Computed values

[DFT-r2SCAN] Ti3VN in Pm-3m, no. 221: reflectance (450 nm) = 52 %, reflectance (550 nm) = 51 %, reflectance (633 nm) = 49 %, reflectance (650 nm) = 49 %